Calculated properties

Task: estimate the rev-vdW-DF2 result for the band of the rock of NH2 bonded to two Si (one mode per cell) at the reacting site after the step N-MoF5* + NH3 → N-MoF4(NH2)* + HF (earlier: MoF6 binds at N-H and loses F as HF; one surface proton had also moved) on β-Si3N4(0001) with 6.0 NH2 and 6.0 NH per nm² (1.5 nm² cell) (remark: not checked against measurements; the product may have lower forms; less sure, as it couples to atoms that were held).
Answer: infrared intensity I⊥ (per cell, field perpendicular to the surface plane) 5.9 km/mol

Q: What does rev-vdW-DF2 give for the band of the twist of CH2 bonded to C and N (3 modes per cell) at the reacting site after the step Si-H* + Hf(NEtMe)4 → Si-Hf(NEtMe)3* + HNEtMe on Si(111) with 100% of its topmost atoms present as Si–H (one H each) (lateral cell size 1.2 nm²) (remark: not checked against measurements; the product may have lower forms)?
A: The infrared intensity I⊥ (per cell, field perpendicular to the surface plane) is 1.4 km/mol.

Q: What does r²SCAN+rVV10 give for the band of the O-H stretch of OH bonded to Si and Zr (one mode per cell) at the reacting site before the step Zr-O-H* + HfCl4 → Zr-O-HfCl3* + HCl (earlier: ZrCl4 binds at O-H and loses Cl as HCl, then H2O replaces the grafted group's Cl with OH, releasing HCl (three times)) on Q³ α-cristobalite SiO2(101) surface (4.9 SiOH nm⁻²) (lateral cell size 1.6 nm²) (remark: not checked against measurements)?
A: The infrared intensity I⊥ (per cell, field perpendicular to the surface plane) is 13 km/mol.

Task: estimate the rev-vdW-DF2 result for the band of the O-H stretch of hydrogen-bonded OH bonded to two Hf (the higher in wavenumber of 2 such; one mode per cell) at the reacting site after the step O-H* + MoO2Cl2 → O-MoO2Cl* + HCl on amorphous HfO2 with 6.7 OH per nm² (1.2 nm² cell) (remark: not checked against measurements; one small patch, and a learned potential made the glass; the product may have lower forms).
Answer: infrared intensity I⊥ (per cell, field perpendicular to the surface plane) 44 km/mol

Task: estimate the r²SCAN+rVV10 result for the band of the Al-O stretch of O bonded to Al, Ga and In (mixed with the Ga-O stretch of O bonded to Al, Ga and In; the higher in wavenumber of 2 such; one mode per cell) at the reacting site after the step O-H* + O-AlMe2* → (O)2AlMe* + CH4 (earlier: AlMe3 monomer binds at O-H and loses Me as CH4) on InGaZnO4 (amorphous, surface OH: 6.9 nm⁻²) (lateral cell size 1.2 nm²) (remark: not checked against measurements; one small patch, and a learned potential made the glass; noisy force constants; the product may have lower forms).
Answer: infrared intensity I⊥ (per cell, field perpendicular to the surface plane) 45 km/mol

Task: estimate the r²SCAN+rVV10 result for the band of the in-plane vibration of H bonded to three Mo (the lower in wavenumber of 2 such; one mode per cell) at the reacting site after the step N2H4 → NHNH2* + H* (N2H4 dissociates at a bond to H) on O/Mo(110) (2×1), 0.5 ML in threefold hollow sites (lateral cell size 1.1 nm²) (remark: not checked against measurements; the product may have lower forms).
Answer: infrared intensity I⊥ (per cell, field perpendicular to the surface plane) 0.8 km/mol

Task: estimate the PBEsol result for the band of the antisymmetric Ru-N stretch of NH2 bonded to two Ru (2 modes per cell) at the reacting site after the step N2H4 → NH2* + NH2* (N2H4 dissociates at its N-N bond) on bare (0001)-oriented Ru (lateral cell size 1.0 nm²) (remark: not checked against measurements; the product may have lower forms).
Answer: infrared intensity I⊥ (per cell, field perpendicular to the surface plane) 0.0 km/mol